{"formula": "GeRu3Si2(110)", "sg": "No. 123", "case": "6.2 Å slab", "xc": "DFT-r2SCAN", "surface energy per unit area [J/m²]": 1.61}
{"formula": "RbAlSbH", "sg": "R3m", "case": "(11-20) surface, 13.1 Å film", "xc": "r2SCAN+SOC", "ionisation energy [eV]": 3.77}